Calculated properties

When MgHg<sub>5</sub>S<sub>2</sub>Te<sub>4</sub> (P3m1) (biaxially strained by -1.2% in the (0001) plane) is calculated with r2SCAN, the relative change in the (0001) interplanar spacing is 1.000 %.